Calculated properties

compound	symmetry	system	functional	lowest optical phonon at the zone centre (negative if imaginary) [cm⁻¹]
ordered In0.5Ga0.5P	P3m1	+3% biaxial strain in the (0001) plane	GFN1-xTB (tight binding)	42.49
Co2ZrSi2	I4/mmm	-2.25% uniaxial strain along [110]	r²SCAN	169.0
TaSbO5	I4mm	-	PET-MAD-S 1.6 (machine-learned potential)	-157.4
ordered Si0.5Ge0.5	R-3m	+1% biaxial strain in the (0001) plane, other dimensions held	Tersoff (force field)	123.8
AlWCo4	F-43m	-	PET-OMat-S (machine-learned potential)	-93.89
TiNiCuAl	P4mm	-	PET-OMat-S (machine-learned potential)	144.5
Sn2CGe	R3m	-	SevenNet-l3i5 (machine-learned potential)	34.18
Pb3Zn3S2Se4	P4mm	-	PET-MAD-S 1.6 (machine-learned potential)	-159.5